First-principles data

Ca₂SrSb₂ [P3̄m1, no. 164] / r²SCAN+rVV10 / electron effective mass in the lightest direction: 0.57 m_e / maximum directional electron effective mass: 0.98 m_e / interband spacing to the next-higher band at the electron band edge: 1.12 eV / minimum energy separation to the next conduction band for states near the CBM: 0.80 eV / abs(E_c↑ − E_c↓): 0.00 eV / effective hole mass m_h* along the direction of smallest mass: 0.28 m_e